Relaxed structures from a DFT study of Y on Zr's site next to Y on Zr's site in ZrSiO4 (I41/amd)

They can include metastable forms and reference structures, such as a clean host or a free molecule. Learned potentials proposed many of the starting structures, and made any amorphous part.

A periodic cell (O120Si30Y2Zr28, charge -2), relaxed in DD-r2SCAN (25.7% exact exchange):
180
Lattice="-9.8774 3.2925 -8.9279 3.2925 9.8774 8.9279 9.8774 -3.2925 -8.9279" pbc="T T T"
O -0.01 1.101 -15.973
O 1.154 3.296 -14.366
O 1.2 -0.031 -13.798
Zr 3.287 0.012 -13.394
Si -0.056 3.293 -13.358
O 3.315 2.031 -12.867
O -3.344 2.068 -12.95
O -0.036 2.08 -12.282
O -0.038 4.507 -12.28
Zr -0.001 0.004 -11.899
Si -3.311 3.289 -11.902
Si 3.296 3.292 -11.882
O 2.068 -0.021 -11.473
O 4.503 -0.033 -11.466
O 2.076 6.608 -11.466
O -4.514 3.294 -10.827
O -2.098 3.284 -10.837
O 2.078 3.294 -10.813
O 4.507 3.289 -10.804
Si 3.282 -0.009 -10.416
Zr -6.591 3.293 -10.418
Zr -0.005 3.295 -10.41
Si 3.295 6.593 -10.414
O 6.571 -1.211 -9.999
O -0.003 1.216 -9.985
O 6.56 1.208 -9.999
O 0.003 5.378 -9.979
O -3.303 1.216 -9.357
O 3.271 1.207 -9.357
O -3.246 5.368 -9.368
O 3.295 5.372 -9.358
O 3.296 7.794 -9.34
Si -0.011 0.007 -8.926
Si 6.532 -0.002 -8.928
Zr -3.299 3.302 -8.933
Zr 3.292 3.286 -8.93
Si 0.005 6.591 -8.924
O -7.788 3.257 -8.522
O -5.374 3.274 -8.508
O -1.213 3.292 -8.503
O 1.21 3.295 -8.495
O 5.371 3.285 -8.493
O 1.199 0.017 -7.863
O 5.297 -0.005 -7.894
O -1.196 6.592 -7.854
O 1.222 6.586 -7.868
O 5.376 6.556 -7.87
O 7.689 0 -7.836
Zr 3.268 -0.005 -7.439
Si -6.588 3.238 -7.441
Si -0.003 3.299 -7.437
Si 6.586 3.286 -7.438
Zr -3.284 6.588 -7.431
Zr 3.302 6.568 -7.448
O -3.302 2.09 -7.019
O 3.288 2.075 -7.017
O -3.28 4.501 -7.025
O 3.296 4.492 -7.021
O 3.297 8.592 -6.986
O 6.568 -2.092 -6.367
O -0.004 2.093 -6.37
O 6.571 2.084 -6.366
O 0.004 4.51 -6.375
O 6.594 4.495 -6.372
O 0.009 8.665 -6.379
O -6.582 4.393 -6.345
Zr 6.575 -0.003 -5.96
Si -3.295 3.299 -5.953
Si 3.294 3.285 -5.954
Y -6.593 6.585 -5.963
Zr 0.024 6.589 -5.952
Zr -0.011 0.016 -5.944
Zr 6.588 6.567 -5.946
Si 3.29 9.823 -5.948
O -4.398 6.585 -5.556
O 2.069 -0.001 -5.523
O 4.487 -0.008 -5.537
O -2.005 6.589 -5.497
O 2.093 6.567 -5.528
O 4.514 6.557 -5.524
O 8.552 -0.002 -5.408
O -4.496 3.283 -4.878
O -2.079 3.299 -4.898
O 2.081 3.289 -4.896
O 4.504 3.293 -4.889
O 8.666 3.31 -4.883
O -2.08 9.866 -4.887
O 2.078 9.858 -4.879
Si 3.286 -0.007 -4.467
Zr 0 3.299 -4.461
Zr 6.59 3.283 -4.459
Si -3.241 6.587 -4.463
Si 3.302 6.578 -4.465
Zr 0 9.88 -4.461
O -0.003 1.213 -4.033
O 6.537 1.217 -4.023
O 0.021 5.377 -4.034
O 6.595 5.369 -4.034
O 0.027 7.803 -4.043
O 6.581 7.792 -4.043
O -6.561 7.847 -3.938
O -3.287 1.216 -3.394
O 3.288 1.207 -3.412
O -3.268 5.377 -3.392
O 3.295 5.369 -3.406
O 9.864 5.383 -3.399
O -3.28 7.796 -3.392
O 3.298 7.788 -3.399
Zr -3.296 3.296 -2.976
Zr 3.296 3.289 -2.981
Zr 9.883 3.292 -2.973
Si 0.009 6.594 -2.975
Si 6.588 6.587 -2.977
Zr -3.296 9.873 -2.974
O -1.215 3.296 -2.587
O 1.213 3.291 -2.578
O 5.389 3.301 -2.554
O 7.805 3.291 -2.564
O -1.215 9.863 -2.551
O -5.365 9.909 -2.541
O 1.207 9.881 -2.55
O 1.215 -0.024 -1.925
O -1.212 6.617 -1.925
O 1.223 6.606 -1.918
O 5.377 6.581 -1.914
O 7.799 6.599 -1.912
Si -0.004 3.292 -1.51
Si 6.603 3.296 -1.49
Zr -3.29 6.581 -1.488
Zr 3.293 6.581 -1.492
Zr 9.88 6.589 -1.489
Si -0.004 9.875 -1.486
O 3.329 2.077 -1.111
O 3.328 4.505 -1.109
O 9.87 4.507 -1.065
O -3.299 8.661 -1.07
O 3.286 8.674 -1.064
O -3.28 11.079 -1.064
O -0.025 2.03 -0.526
O -0.023 4.553 -0.525
O 6.636 4.517 -0.441
O 0.003 8.67 -0.42
O 6.557 8.659 -0.421
Zr 0 0.012 0.005
Si 3.348 3.291 -0.033
Zr 0.004 6.572 0.003
Zr 6.584 6.582 -0.002
Si -3.29 9.867 -0.002
O -2.09 6.594 0.415
O 2.092 6.616 0.407
O 4.506 6.604 0.416
O 8.664 6.596 0.424
O 11.079 6.57 0.415
O 4.617 3.294 0.945
O 2.138 3.289 0.975
O -2.079 9.859 1.059
O 2.07 9.905 1.061
Y 0.007 3.292 1.5
Si 3.294 6.639 1.485
Si 9.876 6.585 1.487
Zr -0.004 9.895 1.483
O 6.601 5.384 1.904
O -0.004 5.484 1.882
O 6.575 7.796 1.916
O 0.005 7.871 1.939
O 3.287 7.87 2.523
O -3.298 11.884 2.526
O 3.302 5.483 2.582
Si 0.002 6.639 2.978
Si 6.585 6.585 2.978
O -1.215 9.896 3.406
O 1.208 9.906 3.407
O 5.383 6.599 4.05
O 1.202 6.62 4.059
Zr 3.291 6.572 4.46
Si -0.003 9.888 4.467
O 3.288 8.668 4.877
O 6.592 8.663 5.529
Si 3.289 9.869 5.951
O 2.072 9.846 7.006

A periodic cell (O120Si30Y2Zr28, charge -2), relaxed in r2SCAN:
180
Lattice="-9.9343 3.3114 -8.9818 3.3114 9.9343 8.9818 9.9343 -3.3114 -8.9818" pbc="T T T"
O -0.01 1.111 -16.069
O 1.162 3.315 -14.455
O 1.208 -0.031 -13.881
Zr 3.306 0.013 -13.475
Si -0.055 3.312 -13.44
O -3.363 2.079 -13.029
O 3.333 2.044 -12.947
O -0.035 2.091 -12.357
O -0.037 4.534 -12.355
Zr -0.001 0.004 -11.971
Si -3.33 3.308 -11.973
Si 3.315 3.312 -11.954
O 2.08 -0.021 -11.543
O 4.53 -0.032 -11.536
O 2.088 6.646 -11.536
O -4.54 3.313 -10.892
O -2.108 3.303 -10.902
O 2.089 3.313 -10.878
O 4.534 3.308 -10.87
Si 3.301 -0.009 -10.479
Zr -6.629 3.312 -10.481
Zr -0.005 3.314 -10.473
Si 3.314 6.631 -10.477
O 6.61 -1.219 -10.06
O 6.598 1.215 -10.06
O -0.003 1.224 -10.047
O 0.003 5.408 -10.041
O -3.322 1.223 -9.413
O 3.29 1.215 -9.413
O -3.266 5.397 -9.424
O 3.314 5.402 -9.414
O 3.315 7.84 -9.396
Si -0.01 0.007 -8.98
Si 6.571 -0.002 -8.982
Zr -3.318 3.32 -8.987
Zr 3.311 3.305 -8.984
Si 0.004 6.629 -8.978
O -7.834 3.277 -8.573
O -5.405 3.294 -8.56
O -1.22 3.31 -8.555
O 1.218 3.314 -8.547
O 5.401 3.304 -8.546
O 1.207 0.017 -7.91
O 5.327 -0.005 -7.941
O 7.737 0 -7.884
O -1.205 6.63 -7.901
O 1.23 6.623 -7.915
O 5.406 6.594 -7.917
Zr 3.288 -0.005 -7.484
Si -6.625 3.257 -7.486
Si -0.003 3.318 -7.482
Si 6.624 3.305 -7.483
Zr -3.304 6.626 -7.476
Zr 3.321 6.607 -7.493
O -3.321 2.101 -7.062
O 3.307 2.086 -7.059
O -3.299 4.528 -7.068
O 3.314 4.519 -7.064
O 3.316 8.641 -7.03
O 6.606 -2.103 -6.406
O -0.004 2.103 -6.408
O 6.609 2.095 -6.405
O -6.62 4.422 -6.384
O 0.004 4.536 -6.413
O 6.632 4.522 -6.41
O 0.01 8.714 -6.417
Zr -0.01 0.016 -5.98
Zr 6.615 -0.003 -5.996
Si -3.314 3.317 -5.989
Si 3.313 3.304 -5.99
Y -6.632 6.623 -5.999
Zr 0.023 6.627 -5.988
Zr 6.626 6.606 -5.982
Si 3.309 9.881 -5.984
O 2.081 -0.001 -5.557
O 4.515 -0.008 -5.571
O -4.427 6.622 -5.588
O 2.104 6.605 -5.562
O 4.541 6.595 -5.558
O -2.017 6.627 -5.531
O 8.602 -0.002 -5.444
O -4.523 3.302 -4.907
O -2.09 3.318 -4.927
O 2.093 3.308 -4.925
O 4.531 3.312 -4.917
O 8.715 3.329 -4.913
O -2.091 9.923 -4.916
O 2.089 9.915 -4.908
Si 3.306 -0.007 -4.494
Zr 0 3.317 -4.488
Zr 6.628 3.302 -4.486
Si -3.26 6.625 -4.49
Si 3.321 6.616 -4.492
Zr 0 9.937 -4.488
O -0.003 1.221 -4.058
O 0.021 5.407 -4.059
O 6.632 5.399 -4.059
O 0.026 7.848 -4.068
O 6.619 7.839 -4.068
O 6.576 1.225 -4.048
O -6.6 7.892 -3.964
O -3.306 1.224 -3.414
O 3.308 1.214 -3.431
O -3.288 5.407 -3.412
O 3.314 5.399 -3.425
O 9.921 5.413 -3.419
O -3.299 7.841 -3.412
O 3.317 7.834 -3.419
Zr -3.315 3.315 -2.994
Zr 3.315 3.308 -2.999
Zr 9.94 3.311 -2.991
Si 0.009 6.631 -2.993
Si 6.626 6.626 -2.995
Zr -3.315 9.93 -2.992
O -1.223 3.314 -2.602
O 1.221 3.309 -2.594
O 5.419 3.32 -2.57
O 7.851 3.31 -2.58
O -1.223 9.92 -2.567
O 1.215 9.938 -2.566
O -5.395 9.965 -2.557
O 1.223 -0.023 -1.936
O 1.231 6.643 -1.929
O 5.407 6.619 -1.925
O 7.845 6.637 -1.923
O -1.22 6.654 -1.936
Si -0.004 3.311 -1.518
Si 6.64 3.314 -1.499
Zr -3.309 6.619 -1.497
Zr 3.312 6.619 -1.501
Zr 9.937 6.626 -1.498
Si -0.004 9.931 -1.495
O 3.348 2.088 -1.117
O 3.346 4.532 -1.115
O 9.926 4.533 -1.072
O -3.318 8.71 -1.077
O 3.305 8.723 -1.071
O -3.299 11.144 -1.071
O -0.024 2.042 -0.526
O -0.022 4.579 -0.525
O 6.673 4.543 -0.443
O 0.003 8.718 -0.422
O 6.595 8.709 -0.423
Zr 0 0.013 0.005
Si 3.366 3.31 -0.032
Zr 0.004 6.609 0.003
Zr 6.622 6.62 -0.002
Si -3.309 9.924 -0.002
O -2.101 6.632 0.417
O 4.533 6.641 0.418
O 8.713 6.634 0.426
O 11.144 6.608 0.417
O 2.103 6.653 0.409
O 2.148 3.308 0.983
O 4.642 3.313 0.954
O -2.09 9.916 1.066
O 2.081 9.962 1.068
Y 0.008 3.311 1.509
Si 9.933 6.623 1.496
Si 3.313 6.676 1.494
Zr -0.004 9.951 1.492
O 6.638 5.414 1.915
O -0.004 5.512 1.894
O 6.612 7.842 1.927
O 0.005 7.916 1.95
O 3.306 7.916 2.539
O -3.317 11.952 2.542
O 3.321 5.512 2.597
Si 6.623 6.623 2.996
Si 0.001 6.677 2.995
O -1.222 9.952 3.426
O 1.216 9.963 3.427
O 5.412 6.637 4.074
O 1.21 6.657 4.083
Zr 3.31 6.61 4.487
Si -0.003 9.944 4.494
O 3.307 8.717 4.906
O 6.63 8.712 5.563
Si 3.308 9.926 5.987
O 2.083 9.903 7.049

A periodic cell (O120Si30Y2Zr28, net moment 2 μB), relaxed in HSEsol:
180
Lattice="-9.8606 3.2869 -8.9047 3.2869 9.8606 8.9047 9.8606 -3.2869 -8.9047" pbc="T T T"
O 0.06 1.148 -15.901
O 1.149 3.296 -14.306
O 1.2 -0.045 -13.748
Zr 3.273 -0.006 -13.352
Si -0.171 3.297 -13.281
O 3.281 2.039 -12.858
O -3.338 2.072 -12.932
O -0.027 2.067 -12.279
O -0.038 4.521 -12.271
Si -3.309 3.285 -11.869
Si 3.281 3.288 -11.841
O 2.056 -0.018 -11.457
O 4.483 -0.022 -11.455
O 2.076 6.591 -11.446
O -4.506 3.287 -10.786
O -2.076 3.282 -10.82
O 2.062 3.293 -10.779
O 4.5 3.28 -10.779
Si 3.267 -0.007 -10.391
Zr -6.582 3.249 -10.393
Si 3.296 6.574 -10.389
Zr 0.002 3.296 -10.348
O 6.529 -1.206 -9.985
O -0.013 1.221 -9.977
O 6.518 1.208 -9.985
O 0.016 5.373 -9.973
O -3.294 1.218 -9.325
O 3.25 1.209 -9.329
O -3.236 5.358 -9.333
O 3.3 5.357 -9.325
O 3.299 7.78 -9.315
Si -0.026 0.014 -8.907
Si 6.462 0.001 -8.916
Zr -3.293 3.291 -8.905
Zr 3.294 3.279 -8.901
Si 0.036 6.583 -8.908
O -7.78 3.233 -8.519
O -5.366 3.274 -8.486
O -1.208 3.292 -8.49
O 1.208 3.292 -8.477
O 5.369 3.28 -8.483
O 5.248 -0.003 -7.858
O 1.178 0.017 -7.836
O 7.617 0.003 -7.814
O -1.163 6.58 -7.833
O 1.246 6.574 -7.843
O 5.373 6.559 -7.838
Zr 3.226 -0.007 -7.421
Si -6.587 3.238 -7.428
Si -0.003 3.295 -7.411
Si 6.579 3.276 -7.416
Zr -3.2 6.576 -7.415
Zr 3.312 6.558 -7.427
O -3.299 2.086 -7.007
O 3.278 2.069 -7.01
O -3.265 4.499 -7.018
O 3.299 4.487 -7.011
O 3.283 8.604 -6.996
O -6.65 4.441 -6.369
O 0.019 8.653 -6.354
O 6.546 -2.078 -6.341
O -0.014 2.086 -6.345
O 6.551 2.074 -6.338
O 0.008 4.505 -6.346
O 6.585 4.487 -6.349
Zr -0.026 0.015 -5.929
Zr 6.486 -0.002 -5.941
Si -3.293 3.298 -5.94
Si 3.289 3.278 -5.945
Y -6.433 6.577 -5.894
Zr 0.06 6.581 -5.935
Zr 6.582 6.558 -5.932
Si 3.291 9.812 -5.93
O 2.04 0 -5.513
O 4.449 -0.007 -5.523
O -4.331 6.571 -5.542
O -1.962 6.577 -5.498
O 2.108 6.556 -5.52
O 4.519 6.555 -5.516
O 8.526 0.004 -5.445
O -4.507 3.312 -4.873
O -2.084 3.293 -4.873
O 2.078 3.282 -4.879
O 4.494 3.281 -4.866
O 8.652 3.3 -4.87
O -2.082 9.852 -4.866
O 2.074 9.851 -4.865
Zr -0.009 3.294 -4.455
Zr 6.579 3.282 -4.451
Zr -0.005 9.861 -4.451
Si 3.249 -0.01 -4.448
Si -3.176 6.573 -4.44
Si 3.311 6.559 -4.449
O -0.014 1.216 -4.031
O 6.522 1.216 -4.024
O 0.036 5.364 -4.027
O 6.58 5.356 -4.031
O 0.038 7.79 -4.036
O 6.573 7.779 -4.035
O -6.567 7.825 -3.949
O -3.286 1.225 -3.383
O 3.27 1.201 -3.383
O -3.232 5.365 -3.371
O 3.298 5.353 -3.38
O 9.843 5.383 -3.378
O -3.243 7.779 -3.371
O 3.296 7.771 -3.379
Zr -3.298 3.294 -2.972
Zr 3.284 3.278 -3.008
Zr 9.867 3.325 -2.963
Si 0.019 6.58 -2.966
Si 6.577 6.57 -2.966
Zr -3.287 9.845 -2.97
Zr 3.279 9.839 -2.967
O -1.214 3.294 -2.577
O 1.224 3.28 -2.577
O 7.792 3.286 -2.57
O -5.354 9.881 -2.551
O -1.213 9.852 -2.556
O 1.207 9.871 -2.554
O 5.362 3.292 -2.536
O 1.21 -0.018 -1.91
O -1.197 6.595 -1.901
O 1.23 6.592 -1.899
O 5.365 6.563 -1.897
O 7.786 6.582 -1.896
Si 0.005 3.286 -1.515
Si 6.595 3.288 -1.487
Zr -3.277 6.567 -1.48
Zr 3.294 6.595 -1.484
Zr 9.859 6.589 -1.481
Si -0.004 9.864 -1.486
O 3.324 2.052 -1.085
O 3.312 4.507 -1.077
O 9.872 4.509 -1.068
O -3.289 8.636 -1.069
O 3.277 8.663 -1.073
O -3.27 11.051 -1.074
O -0.008 2.036 -0.502
O 0.005 4.534 -0.498
O 6.624 4.502 -0.425
O 6.535 8.644 -0.416
O 0 8.656 -0.417
Si 3.456 3.277 -0.075
Zr 0.013 6.58 -0.004
Zr 6.578 6.573 0
Si -3.28 9.843 -0.001
Zr -6.571 13.141 -0.004
O -2.068 6.549 0.421
O 2.086 6.619 0.392
O 4.498 6.583 0.414
O 8.654 6.582 0.414
O 11.075 6.594 0.421
O 2.137 3.278 0.95
O 4.62 3.282 0.993
O -2.072 9.846 1.066
O 2.054 9.879 1.064
Y -0.142 3.283 1.442
Si 3.281 6.622 1.479
Si 9.862 6.58 1.487
Zr -0.01 9.876 1.48
O 0.075 5.419 1.917
O 6.6 5.365 1.889
O -0.004 7.826 1.904
O 6.554 7.781 1.903
O 3.226 5.426 2.545
O 3.289 7.831 2.544
O -3.284 11.895 2.549
Si 0.012 6.623 2.976
Si 6.572 6.567 2.966
O -1.216 9.875 3.387
O 1.2 9.875 3.386
O 5.358 6.553 4.032
O 1.205 6.627 4.068
Zr 3.283 6.58 4.457
Si -0.008 9.878 4.454
O 3.274 8.654 4.864
O 6.561 8.638 5.522
Si 3.277 9.86 5.937
O 2.066 9.84 7.005

A periodic cell (O120Si30Y2Zr28, charge -1, net moment 1 μB), relaxed in HSEsol:
180
Lattice="-9.8606 3.2869 -8.9047 3.2869 9.8606 8.9047 9.8606 -3.2869 -8.9047" pbc="T T T"
O 0.008 1.107 -15.941
O 1.151 3.289 -14.379
O 1.2 -0.03 -13.757
Zr 3.274 0.01 -13.357
Si -0.046 3.292 -13.336
O -3.343 2.066 -12.925
O 3.313 2.033 -12.84
O -0.019 2.081 -12.256
O -0.019 4.504 -12.255
Zr -0.004 0.015 -11.875
Si -3.306 3.284 -11.869
Si 3.295 3.288 -11.837
O 2.063 -0.018 -11.457
O 4.493 -0.033 -11.448
O 2.076 6.597 -11.446
O -4.507 3.282 -10.79
O -2.089 3.285 -10.806
O 2.076 3.288 -10.773
O 4.508 3.281 -10.765
Si 3.273 -0.009 -10.391
Zr -6.578 3.253 -10.398
Zr -0.002 3.295 -10.386
Si 3.293 6.576 -10.388
O 6.548 -1.213 -9.979
O -0.008 1.223 -9.972
O 6.535 1.203 -9.978
O 0.008 5.369 -9.966
O -3.296 1.217 -9.324
O 3.261 1.205 -9.327
O -3.252 5.36 -9.33
O 3.296 5.358 -9.326
O 3.294 7.777 -9.31
Si -0.017 0.018 -8.905
Si 6.49 -0.005 -8.907
Zr -3.29 3.293 -8.908
Zr 3.288 3.277 -8.903
Si 0.019 6.58 -8.904
Zr 3.283 9.857 -8.903
O -7.777 3.242 -8.521
O -5.364 3.269 -8.49
O -1.212 3.291 -8.49
O 1.21 3.292 -8.479
O 5.364 3.278 -8.476
O 5.266 -0.009 -7.86
O 1.189 0.021 -7.836
O 7.645 0.004 -7.806
O -1.182 6.58 -7.828
O 1.231 6.572 -7.839
O 5.371 6.554 -7.837
Zr 3.246 -0.009 -7.42
Si -6.583 3.24 -7.429
Si -0.004 3.296 -7.419
Si 6.578 3.278 -7.414
Zr -3.235 6.573 -7.4
Zr 3.303 6.555 -7.427
O -3.296 2.087 -7.005
O 3.28 2.066 -7.007
O -3.267 4.498 -7.012
O 3.294 4.486 -7.011
O 3.291 8.58 -6.981
O -6.629 4.439 -6.37
O 0.012 8.648 -6.351
O 6.553 -2.085 -6.342
O -0.01 2.09 -6.346
O 6.557 2.078 -6.336
O 0.002 4.504 -6.348
O 6.587 4.49 -6.347
Zr -0.018 0.02 -5.929
Zr 6.535 -0.004 -5.932
Si -3.292 3.296 -5.935
Si 3.289 3.277 -5.946
Y -6.549 6.593 -5.881
Zr 0.041 6.578 -5.933
Zr 6.58 6.562 -5.93
Si 3.287 9.809 -5.936
O 2.053 -0.004 -5.516
O 4.468 -0.012 -5.528
O 4.514 6.547 -5.514
O -4.375 6.572 -5.539
O -1.99 6.572 -5.494
O 2.097 6.554 -5.517
O 8.531 0.001 -5.401
O -4.502 3.298 -4.867
O -2.081 3.291 -4.868
O 2.078 3.283 -4.88
O 4.495 3.285 -4.87
O 8.653 3.298 -4.867
O -2.078 9.847 -4.866
O 2.074 9.848 -4.863
Si 3.267 -0.014 -4.455
Zr -0.007 3.294 -4.452
Zr 6.584 3.281 -4.449
Si -3.216 6.57 -4.443
Si 3.304 6.566 -4.448
Zr -0.001 9.862 -4.449
O -0.01 1.217 -4.028
O 6.514 1.22 -4.017
O 0.033 5.363 -4.028
O 6.583 5.359 -4.032
O 0.026 7.787 -4.034
O 6.571 7.783 -4.037
O -6.546 7.835 -3.927
O -3.283 1.218 -3.378
O 3.276 1.201 -3.396
O -3.25 5.362 -3.37
O 3.293 5.358 -3.38
O 9.845 5.372 -3.381
O -3.256 7.777 -3.369
O 3.297 7.78 -3.382
Zr -3.293 3.289 -2.964
Zr 3.287 3.277 -3.012
Zr 9.869 3.289 -2.967
Si 0.016 6.577 -2.963
Si 6.577 6.575 -2.968
Zr -3.288 9.845 -2.968
O -1.206 3.304 -2.57
O 1.228 3.271 -2.574
O 7.79 3.285 -2.564
O -1.214 9.847 -2.552
O 1.207 9.869 -2.553
O 5.365 3.305 -2.543
O -5.352 9.89 -2.544
O 1.214 -0.02 -1.914
O -1.198 6.581 -1.898
O 1.23 6.595 -1.902
O 5.365 6.566 -1.901
O 7.784 6.581 -1.896
Si 0.013 3.276 -1.502
Si 6.591 3.29 -1.485
Zr -3.28 6.565 -1.476
Zr 3.292 6.608 -1.488
Zr 9.861 6.576 -1.484
Si -0.004 9.862 -1.484
O 3.357 2.053 -1.115
O 3.317 4.509 -1.084
O 9.859 4.501 -1.069
O -3.289 8.637 -1.068
O 3.28 8.669 -1.072
O -3.27 11.051 -1.072
O -0.021 2.024 -0.502
O 0.042 4.526 -0.487
O 6.608 4.502 -0.42
O 6.538 8.642 -0.415
O 0.002 8.656 -0.413
Si 3.457 3.27 -0.091
Zr 0.009 6.578 0.007
Zr 6.576 6.573 0
Si -3.281 9.844 0.001
O -2.078 6.568 0.414
O 2.09 6.62 0.395
O 4.5 6.596 0.408
O 8.647 6.579 0.418
O 11.062 6.564 0.411
O 2.116 3.296 0.878
O 4.594 3.267 1.001
O -2.073 9.848 1.068
O 2.06 9.887 1.066
Y -0.096 3.28 1.511
Si 3.289 6.632 1.48
Si 9.858 6.573 1.486
Zr -0.006 9.881 1.482
O 6.59 5.366 1.893
O 0.019 5.463 1.871
O 6.558 7.779 1.903
O 0.002 7.851 1.919
O 3.288 7.849 2.536
O -3.287 11.892 2.543
O 3.269 5.454 2.56
Si 0.006 6.624 2.969
Si 6.572 6.568 2.97
O -1.215 9.88 3.39
O 1.204 9.885 3.39
O 5.366 6.571 4.042
O 1.206 6.614 4.055
Zr 3.284 6.574 4.453
Si -0.005 9.871 4.457
O 3.279 8.655 4.86
O 6.572 8.639 5.521
Si 3.28 9.857 5.937
O 2.066 9.832 6.999

A periodic cell (O120Si30Y2Zr28, charge -2), relaxed in HSEsol:
180
Lattice="-9.8606 3.2869 -8.9047 3.2869 9.8606 8.9047 9.8606 -3.2869 -8.9047" pbc="T T T"
O -0.011 1.103 -15.938
O 1.155 3.29 -14.336
O 1.199 -0.032 -13.755
Zr 3.282 0.011 -13.359
Si -0.056 3.288 -13.324
O -3.34 2.063 -12.924
O 3.309 2.025 -12.839
O -0.035 2.074 -12.244
O -0.037 4.501 -12.242
Zr -0.001 0.004 -11.869
Si -3.305 3.283 -11.871
Si 3.29 3.287 -11.851
O 2.064 -0.022 -11.45
O 4.498 -0.034 -11.443
O 2.071 6.598 -11.444
O -4.507 3.289 -10.792
O -2.092 3.278 -10.803
O 2.073 3.288 -10.778
O 4.5 3.283 -10.77
Si 3.277 -0.009 -10.389
Zr -6.58 3.287 -10.391
Zr -0.005 3.289 -10.383
Si 3.29 6.581 -10.388
O 6.561 -1.21 -9.98
O -0.003 1.215 -9.967
O 6.549 1.207 -9.98
O 0.004 5.367 -9.961
O -3.297 1.216 -9.326
O 3.265 1.206 -9.325
O -3.239 5.357 -9.336
O 3.29 5.36 -9.327
O 3.291 7.781 -9.309
Si -0.011 0.006 -8.903
Si 6.522 -0.002 -8.905
Zr -3.293 3.296 -8.909
Zr 3.286 3.28 -8.907
Si 0.006 6.58 -8.901
O -7.777 3.251 -8.506
O -5.364 3.269 -8.492
O -1.212 3.285 -8.488
O 1.209 3.29 -8.48
O 5.36 3.28 -8.479
O 5.287 -0.005 -7.865
O 1.198 0.017 -7.835
O 7.68 0 -7.808
O 5.366 6.545 -7.842
O -1.194 6.581 -7.826
O 1.222 6.574 -7.84
Zr 3.262 -0.005 -7.42
Si -6.576 3.233 -7.421
Si -0.003 3.294 -7.418
Si 6.575 3.28 -7.419
Zr -3.276 6.577 -7.412
Zr 3.297 6.557 -7.428
O -3.297 2.085 -7.008
O 3.282 2.07 -7.006
O -3.273 4.495 -7.014
O 3.29 4.486 -7.01
O 3.292 8.578 -6.977
O 0.004 4.504 -6.351
O 0.01 8.649 -6.355
O 6.556 -2.087 -6.344
O -0.004 2.088 -6.346
O 6.559 2.078 -6.343
O -6.57 4.39 -6.322
O 6.583 4.488 -6.348
Zr -0.011 0.016 -5.928
Zr 6.562 -0.003 -5.944
Si -3.29 3.293 -5.938
Si 3.289 3.279 -5.938
Y -6.581 6.573 -5.947
Zr 0.024 6.578 -5.937
Zr 6.577 6.556 -5.931
Si 3.285 9.808 -5.933
O 2.064 -0.001 -5.516
O 4.48 -0.008 -5.53
O 4.508 6.546 -5.518
O -4.394 6.573 -5.548
O -2.002 6.578 -5.491
O 2.088 6.557 -5.521
O 8.535 -0.002 -5.401
O -4.49 3.276 -4.858
O -2.074 3.294 -4.878
O 2.076 3.283 -4.877
O 4.498 3.288 -4.868
O 8.65 3.304 -4.864
O -2.075 9.849 -4.867
O 2.073 9.842 -4.859
Si 3.28 -0.007 -4.455
Si -3.236 6.575 -4.452
Si 3.297 6.568 -4.453
Zr 0 9.863 -4.45
Zr 0 3.293 -4.449
Zr 6.579 3.277 -4.447
O -0.004 1.213 -4.029
O 6.525 1.217 -4.02
O 0.02 5.367 -4.031
O 6.583 5.357 -4.03
O 0.026 7.791 -4.04
O 6.57 7.78 -4.04
O -6.55 7.836 -3.933
O -3.281 1.215 -3.378
O 3.282 1.206 -3.395
O -3.263 5.366 -3.376
O 3.289 5.359 -3.39
O 9.846 5.372 -3.383
O -3.275 7.784 -3.377
O 3.293 7.777 -3.383
Zr -3.29 3.29 -2.968
Zr 3.29 3.284 -2.974
Zr 9.865 3.286 -2.966
Si 0.009 6.582 -2.967
Si 6.577 6.575 -2.969
Zr -3.29 9.857 -2.967
O -1.214 3.29 -2.587
O 1.213 3.285 -2.579
O 5.377 3.295 -2.554
O 7.793 3.285 -2.564
O -1.214 9.846 -2.552
O 1.206 9.865 -2.55
O -5.354 9.893 -2.542
O 1.215 -0.024 -1.913
O -1.212 6.607 -1.913
O 1.222 6.596 -1.906
O 5.367 6.569 -1.901
O 7.787 6.588 -1.9
Si -0.004 3.287 -1.505
Si 6.591 3.29 -1.485
Zr -3.285 6.57 -1.484
Zr 3.287 6.57 -1.488
Zr 9.863 6.577 -1.485
Si -0.004 9.859 -1.483
O 3.323 2.072 -1.114
O 3.321 4.499 -1.113
O 9.852 4.5 -1.069
O -3.294 8.645 -1.074
O 3.28 8.657 -1.068
O -3.274 11.062 -1.069
O -0.025 2.024 -0.518
O -0.023 4.548 -0.517
O 6.626 4.51 -0.433
O 6.546 8.643 -0.412
O 0.003 8.654 -0.412
Zr 0 0.01 0.005
Si 3.341 3.286 -0.032
Zr 0.004 6.563 0.003
Zr 6.573 6.571 -0.001
Si -3.284 9.851 -0.002
O -2.085 6.584 0.406
O 2.087 6.605 0.399
O 4.5 6.592 0.408
O 8.648 6.585 0.415
O 11.062 6.558 0.407
O 4.611 3.289 0.949
O 2.131 3.283 0.98
O -2.074 9.843 1.064
O 2.065 9.888 1.066
Y 0.007 3.287 1.496
Si 3.288 6.626 1.482
Si 9.859 6.574 1.483
Zr -0.004 9.878 1.479
O 6.59 5.373 1.892
O -0.005 5.47 1.87
O 6.563 7.784 1.903
O 0.005 7.857 1.925
O 3.281 7.856 2.526
O -3.293 11.864 2.528
O 3.297 5.47 2.582
Si 0.002 6.627 2.969
Si 6.574 6.573 2.97
O -1.214 9.878 3.389
O 1.207 9.889 3.39
O 5.372 6.589 4.046
O 1.202 6.609 4.055
Zr 3.286 6.563 4.448
Si -0.003 9.87 4.455
O 3.282 8.653 4.857
O 6.581 8.647 5.522
Si 3.283 9.853 5.936
O 2.066 9.828 6.995
